Computed values

compound & system & method & remark & electronic reaction energy [eV] & reaction free energy with each gas at 1 bar (200 °C) [eV] & reaction free energy with each gas at 1 bar (300 °C) [eV] & reaction free energy with each gas at 1 bar (400 °C) [eV] \\
\hline
reaction Mo((CH3)3CN)2(N(CH3)2)2(g) + 16/3 O3(g) → Mo(s) + 12 CO(g) + 15 H2(g) + 4 NO(g) & - & rev-vdW-DF2 & this method missed its lab check, putting depositions too far uphill & -6.45 & -26.46 & -29.88 & -33.31 \\
reaction Ru(C6H6)(tmm)(g) + 2 (CH3)3CNH2(g) → Ru(s) + 8 C2H4(g) + 2 HCN(g) & tmm: trimethylenemethane & r2SCAN+rVV10//rev-vdW-DF2 & this method missed its lab check, putting depositions too far uphill & 8.62 & 2.28 & 1.11 & -0.04 \\
reaction Rh(CH2CHCHCH2)Cp(g) + 18 HCOOH(g) → Rh(s) + 27 CO(g) + 29/2 H2(g) + 9 H2O(g) & - & optB88-vdW//rev-vdW-DF2 & this method missed its lab check, putting depositions too far uphill & 25.85 & 0.11 & -4.33 & -8.79 \\
the reaction Ir(C2H4)2Cp(g) + 19/2 H2(g) → Ir(s) + C2H4(g) + 7 CH4(g) & - & rev-vdW-DF2 & this method missed its lab check, putting depositions too far uphill & -8.44 & -6.10 & -5.90 & -5.67 \\